First-principles data

[ωB97M-V//ωB97X-D3(BJ)] gas-phase dissociation Sn(tBu)(NMe2)2⁺ → Sn(tBu)(NMe2)⁺ + NMe2 (remark: not checked against measurements): ΔE_diss(0 K) = 2.25 eV